First-principles data

crystal	space group	case	theory	remark	result
Pd2Au2Bi	P4/mbm	(100) surface, 7.2 Å film	DFT-PBEsol	doubtful: the cells may differ in a second way, such as a distortion that only some of them made, so their differences needn't come from the stated change	specific surface energy 0.93 J m⁻²
CePdAl3	I4mm	(100) surface, 6.4 Å film	DFT-r2SCAN	-	work function Φ 3.99 eV
In₂ZnZr₃	P4/mmm	neutral H in an interstitial position (Hᵢ), supercell of 24 atoms	DFT-r2SCAN	-	maximum host-atom displacement 0.117 Å
CrInS₃	Cmc2₁	isolated sheet, number of layers: 2	MS1	-	E_vac − E_CBM 4.64 eV
Ga₂In₅P₆As	R3m	Cd at the Ga position (CdGa) (next to 4 P), 1/6 substitution	DFT-r2SCAN	-	a 4.114 Å; c-axis length 70.88 Å; average of the 4 shortest interatomic distances from the doping site 2.593 Å; volume change per atom 0.777 %
Au₂Nb	P6/mmm	-	PBEsol+DMFT	-	maximum dynamically screened moment of a d shell in the paramagnetic state 0.104 μ_B; maximum equal-time d-shell moment 1.775 μ_B; quasiparticle mass renormalisation 1.121
AlGa₂As₃	I4̄m2	Sn at the Ga position (SnGa), 1-in-10 doping, with -1.2% equibiaxial strain parallel to (001)	SCAN	doubtful: it includes the strain energy of another functional's geometry	energy of substitution 1.78 eV
Sc3RuGa3Ge2	P31m	Lu substituting for Sc, 1 in 9	DFT-r2SCAN	-	a 6.682 Å; c-axis length 4.071 Å; average of the 15 shortest interatomic distances from the doping site 3.147 Å; volume change per atom 0.824 %
PdTi₅(100) surface	Cmmm	d_slab = 4.4 Å	DFT-PBEsol	-	DOS within ~0.2 eV of EF 2.004 states/eV per atom
In₈PdCa₂	P4/mmm	-	DFT-r2SCAN	-	second-order elastic constant C33 81.02 GPa; second-order elastic constant C44 28.10 GPa; Voigt-Reuss-Hill Poisson ratio ν_VRH 0.292
Zr₃Hf₃B₃N₂	Cm	-	revTPSS	doubtful: it includes the strain energy of another functional's geometry	formation energy from the elements -1.03 eV/atom
FeVSb(112̄0) surface	P6₃/mmc	d_slab = 8.7 Å	HSE12s	doubtful: the result may owe much to the strain of another method's geometry	work function Φ 4.39 eV